Simulation summary

Task: estimate the G₀W₀@r²SCAN + r²SCAN relaxation energies result for Au on Al's site in Ga3AlP4 [P-43m] (an ordered alloy) (remark: spin-orbit coupling matters here, and is left out; less sure for a partly filled d or f shell; not converged with the cell's size; not checked against measurements).
Answer: transition level above valence band (-1/-2) 1.27 eV